* ordered MgSnP0.5As1.5 (C2), substitutional N on the P site, 1-in-4 replacement: r2SCAN+SOC (remark: doubtful: it includes the strain energy of another functional's geometry) substitution energy 0.78 eV
* Mn6FeGaN2 (Fm-3m), O substituting for N, 1 in 8: PBEsol+DMFT largest lasting moment of a d shell in the paramagnet 3.132 μB, largest instantaneous moment of a d shell 3.403 μB